Computed values

## oxygen interstitial in low-density a-InGaZnO₄ with a density of 5.24 g cm⁻³, at a site where it rests at charge 0 as a peroxide ion, with O bonded to Ga at 1.86 Å, In at 2.18 Å, and O bonded to Zn at 2.02 Å, In at 2.18 Å
HSE06 results
remark: a learned potential made the glass; not checked against measurements, and a related check on crystals missed; the RPA puts such levels lower in energy; one site in one model
transition level (0/-2) below Ec: 0.89 eV